RuWO5 (Amm2) by CHGNet 0.3.0 (machine-learned potential) -> isotropic shear modulus μ (Hill approximation) 50.63 GPa, Young's modulus E in the Hill approximation 138.2 GPa, VRH Poisson's ratio 0.364, vL (polycrystal) 6.089 km s⁻¹, polycrystalline transverse sound velocity 2.813 km s⁻¹, Debye temperature ΘD from the average sound velocity 395.9 K